Calculated properties

[DFT-r2SCAN] Ni2Ce3B2N3 (I4/mmm, No. 139): permittivity at 633 nm (ε1) = 3.1, permittivity at 633 nm (ε2) = 11
[DFT-r2SCAN] YGe (I41/amd, No. 141): permittivity at 633 nm (ε1) = 7.4, permittivity at 633 nm (ε2) = 16
[DFT-r2SCAN] RhLaCa2 (Cmcm, No. 63): permittivity at 633 nm (ε1) = -0.67, permittivity at 633 nm (ε2) = 15
[DFT-r2SCAN] LaPd2Ga2 (P4/nmm): permittivity at 633 nm (ε1) = -9.2, permittivity at 633 nm (ε2) = 13
[DFT-r2SCAN] Ca3Si4 (Immm, No. 71): permittivity at 633 nm (ε1) = 3.3, permittivity at 633 nm (ε2) = 5.0
[DFT-r2SCAN] Mg4RhAg3 (P4/mmm): permittivity at 633 nm (ε1) = -14, permittivity at 633 nm (ε2) = 12
[DFT-r2SCAN] Ni2La2GeSi (P4mm, No. 99): permittivity at 633 nm (ε1) = 0.81, permittivity at 633 nm (ε2) = 17
[DFT-r2SCAN] PdCuS2 (Pmna, No. 53): permittivity at 633 nm (ε1) = 7.5, permittivity at 633 nm (ε2) = 11
[DFT-r2SCAN] La2Mg4IrPd (Amm2): permittivity at 633 nm (ε1) = -3.4, permittivity at 633 nm (ε2) = 19
[DFT-r2SCAN] Sn2Au3Ag (Cmcm, No. 63): permittivity at 633 nm (ε1) = -14, permittivity at 633 nm (ε2) = 20
[DFT-r2SCAN] Sn2CuCa2 (C2/m, No. 12): permittivity at 633 nm (ε1) = 5.5, permittivity at 633 nm (ε2) = 23
[DFT-r2SCAN] AlPdIrZr (F-43m, No. 216): permittivity at 633 nm (ε1) = 1.4, permittivity at 633 nm (ε2) = 11
[DFT-r2SCAN] CaZn4Ga3 (P4/mmm): permittivity at 633 nm (ε1) = -0.52, permittivity at 633 nm (ε2) = 12
[DFT-r2SCAN] AuPt2Ni (P4mm, No. 99): permittivity at 633 nm (ε1) = -16, permittivity at 633 nm (ε2) = 19
[DFT-r2SCAN] Ga2In2Au3 (C2/m, No. 12): permittivity at 633 nm (ε1) = -18, permittivity at 633 nm (ε2) = 24
[r²SCAN+rVV10] Bi3Pr5 (P63/mcm, No. 193): permittivity at 633 nm (ε1) = 4.7, permittivity at 633 nm (ε2) = 12